## YAu₃ (Pmmn)
DFT-r2SCAN results
B_0: 112 GPa

## SrCaSi (Pnma)
DFT-HSE06 results
calculated band gap: 0.80 eV

## Cu6Sn5 (C2/c), (11-1) surface
DFT-r2SCAN results
work function φ: 4.39 eV

## Ba₂PbCeO₆ (R3̄)
DFT-HSE06 results
formation enthalpy: -2.47 eV atom⁻¹